First-principles data

r2SCAN+rVV10 predicts that MoNF3 (P-1, no. 2) has a Mo 4d orbital occupancy per atom of 3.4, a band center ε_4d − E_VBM of occupied Mo states of -3.83 eV, a N 2p orbital occupancy per atom of 3.6, a band center ε_2p − E_VBM of occupied N states of -1.83 eV, a F 2p orbital occupancy per atom of 5.4 and a band center ε_2p − E_VBM of occupied F states of -3.41 eV. r2SCAN+rVV10 gives C4H8Cl2GeO2 (C2/c, no. 15) a Ge 4s orbital occupancy per atom of 1.8, a band center ε_4s − E_VBM of occupied Ge states of -5.00 eV, a Ge 4p orbital occupancy per atom of 1.3, a band center ε_4p − E_VBM of occupied Ge states of -2.61 eV, a H 1s orbital occupancy per atom of 0.7 and a band center ε_1s − E_VBM of occupied H states of -5.41 eV.